Calculations on BiSe2TeY in R3m, No. 160 with r2SCAN+rVV10 yield a computed excess of a free layer's least direct gap over its band gap of 0.30 eV, a depth of a free layer's highest filled level below the vacuum's of 6.12 eV, a step in the vacuum level across a free layer of 1.56 eV, a computed excess of a free layer's band gap over the crystal's of 0.40 eV and a net moment of a free layer of 0 μB per nm².
Calculations on Ba2La2Cu2ZnSiO10 in Cc with DFT-r2SCAN yield a volume of 13.8 Å³/atom.
With DFT-PBE, we obtain for VWZr in P3m1, No. 156 a density of 10.19 g/cm³, an energy above competing phases of 32 meV/atom, a cohesive energy of 6.71 eV/atom and a states at Fermi level of 1.21 per eV per atom.
Calculations on AlKNi2O6 in P6_3/mcm, No. 193 with r2SCAN+rVV10 yield a computed least direct gap of 2.06 eV.
With DFT-r2SCAN, we obtain for BaFe2OS2 in Pmmn a density of 4.43 g/cm³, an energy above competing phases of 6 meV/atom and a cohesive energy of 4.85 eV/atom.
With DFT-PBE, we obtain for CaCo2Ge2 in I4/mmm, No. 139 a computed band gap of 0.00 eV.
Calculations on Cs2MoN4Ti in F-43m, No. 216 with DFT-PBE yield a formation energy of -0.74 eV/atom.
With DFT-PBE, we obtain for KLuSe2 in R-3m, No. 166 a density of 5.43 g/cm³, an energy above competing phases of -162 meV/atom and a cohesive energy of 4.28 eV/atom.
Calculations on Li2Ni3O8Te in C2/m, No. 12 with r2SCAN+U yield a volume of 10.3 Å³/atom.
Calculations on Ce12Ni2Sn3 in I4/mmm, No. 139 with DFT-r2SCAN yield a density of 7.86 g/cm³, a cohesive energy of 4.29 eV/atom and a states at Fermi level of 1.40 per eV per atom.
With r2SCAN+U, we obtain for Cl5CoCs3 in I4/mcm, No. 140 a density of 3.37 g/cm³.
Calculations on As4CaRu4Sr in C2/m, No. 12 with DFT-r2SCAN yield a bulk modulus of 82 GPa.
Calculations on CuLi5O4 in C2/m, No. 12 with DFT-r2SCAN yield a density of 2.88 g/cm³, an energy above competing phases of 10 meV/atom and a cohesive energy of 4.04 eV/atom.
Calculations on F6GaTl3 in P-31c, No. 163 with DFT-PBE yield a formation energy of -2.16 eV/atom.
With DFT-r2SCAN, we obtain for RbV2S2F in P4/mmm a density of 3.71 g/cm³ and a cohesive energy of 4.51 eV/atom.
With DFT-r2SCAN, we obtain for EuN2OW in P4/mmm, No. 123 a formation energy of -1.56 eV/atom.
With r2SCAN+rVV10, we obtain for BeI2 in I-42d (no spin) a shear modulus of 12 GPa and a Young's modulus of 29 GPa.
Calculations on antifluorite lithium sulfide with r2SCAN+rVV10 yield a computed least direct gap of 4.94 eV.
Calculations on Mg2Ni3Sb3V in I-4m2, No. 119 with DFT-PBE yield a formation energy of -0.34 eV/atom.
With DFT-r2SCAN, we obtain for LaCdSb2 in P4/nmm a volume of 28.3 Å³/atom.
With DFT-r2SCAN, we obtain for LuIrGa2 in Cmcm a computed band gap of 0.00 eV.
Calculations on 2H-niobium ditelluride with r2SCAN+rVV10 yield a largest atomic moment of 0.59 μB, a magnetisation of 0.00 T, a size of the spin polarisation at Fermi level of 0.0 % and a lead of parallel spins over the best other order of -1 meV per magnetic atom.
With optB86b-vdW, we obtain for BrH3LiN in P2_1, No. 4 a computed excess of a free layer's least direct gap over its band gap of 0.00 eV, a depth of a free layer's highest filled level below the vacuum's of 5.54 eV, a step in the vacuum level across a free layer of 0.00 eV, a computed excess of a free layer's band gap over the crystal's of -0.50 eV and a net moment of a free layer of 0 μB per nm².
Calculations on Mg5Pb2Se7 in R-3m, No. 166 with r2SCAN+rVV10 yield a density of 5.69 g/cm³, an energy above competing phases of 36 meV/atom and a cohesive energy of 3.65 eV/atom.